First-principles data

DFT-PBEsol run on triclinic MgIn2SeS3 (space group P1) finished: mean atomic volume = 25.6 A^3/atom
DFT-HSE06 run on tetragonal PtPdGe4 (space group P4/mmm) finished: calculated band gap E_g = 0.00 eV
rev-vdW-DF2 run on Hf2Nb2In (space group I4/mmm) finished: near-Fermi-level density of states (DOS, window half-width ≈ 0.4 eV) = 0.866 states/eV per atom
r2SCAN+D3(BJ) run on Ra3Sr3S2O4 (space group P-1) finished: average high-frequency dielectric constant = 4.108, long-wavelength refractive index n_∞ averaged over polarisation directions = 2.027
DFT-r2SCAN run on tetragonal AgHg2InS4 (space group I-42m) finished: lowest optical phonon frequency at Γ (imaginary shown as negative) = 25.10 cm-1, average lattice thermal conductivity at 300 K = 0.577 W m-1 K-1, κ_L,c(300 K) = 0.563 W m-1 K-1, mean phonon thermal conductivity κ_ph at 300 K, excluding phonon-isotope scattering = 0.578 W m-1 K-1
DFT-HSE06 run on tetragonal ZnPbP2 (space group I-42d) finished: calculated minimum direct energy gap = 0.529 eV
Stillinger-Weber (force field) run on triclinic Hg4Zn4Se3S5 (space group P1) finished: Voigt–Reuss–Hill shear modulus = 26.69 GPa, Hill Young's modulus E_H = 71.08 GPa, maximum zone-centre vibrational frequency of the computational cell = 435.9 cm-1, HgZnS2–HgZnSe2 mixing energy (Pna21 endmembers as reference) = 3.196 meV per atom, ν_VRH = 0.332, aggregate compressional wave velocity V_P = 4.056 km/s
DFT (LDA) run on tetragonal ZrTi2AgN (space group P4/mmm), uniaxially strained by +2% along [110] finished: mean atomic volume = 14.8 A^3/atom
GW (G0W0@HSE06) run on rhombohedral ordered Sc0.5In0.5N (space group R3m), uniaxially strained by +0.75% along [0001] finished: calculated minimum direct energy gap = 2.441 eV
MS-PBEl run on tetragonal CaPbTe2 (space group P4/mmm) finished: E_f = -1.05 eV per atom
PET-OMat-S (machine-learned potential) run on tetragonal RuPd2NiGe2 (space group P-4m2), uniaxially strained by +1.5% along [001] (remark: without LO-TO splitting) finished: highest-frequency Γ mode without LO–TO splitting = 269 cm-1
optPBE-vdW run on orthorhombic CoCuAl2 (space group Pmc21) finished: E_f = -0.32 eV per atom